Calculated properties

Formula	Space group	Method	Remark	Magnetic moment per atom [μB/atom]
Mg5Al16O3	I4mm	r²SCAN	-	0.0
BeAl2C2	I-42d	r²SCAN	-	0.0
PbSb2O6-type SrSb2O6	P-31m	r²SCAN+rVV10	-	0.0
AgMoIO6	P-42_1m	r²SCAN+rVV10	-	0.0
NaMo2N3	P6_3/mmc	r²SCAN+rVV10	-	0.0
Pt2SnO6	Pm	r²SCAN	-	0.0
K3Mo4O12	Im-3m	r²SCAN	-	0.0
CaHg(O2)2	P2_1/c	HSE06	-	0.0
Gd2Y2O4TeF2	I4/mmm	r²SCAN	-	0.0
Cu4Ga5Al	P-3m1	r²SCAN	-	0.0
Al2B3	R-3m	LDA	-	0.0
VB2O4	Pbcn	r²SCAN+U	-	0.0
KMgInS3	Cmcm	vdW-DF3-opt2	-	0.0
Ti4Nb2GaAlH2	Amm2	PBEsol	-	0.0
Cu3GeTaNb2O11	C2/c	r²SCAN	-	0.0
La2NdTe3	P-62m	r²SCAN	4f moments left out	0.4